{"compound": "HfMo2Se8", "space_group": "P-3m1", "method": "r2SCAN+D3(BJ)", "hole mass (harmonic mean over directions) [m_e]": 0.500}